DFT (r2SCAN) gives cubic BaCl₂ an E_form of -2.9 eV atom⁻¹. Experimentally, BaCl2 (Pnma) has a formation enthalpy of -855 kJ/mol (298 K).